DFT-r2SCAN gives orthorhombic TiCoNi$_{2}$ [#38] a net moment of 0.2 μB/atom.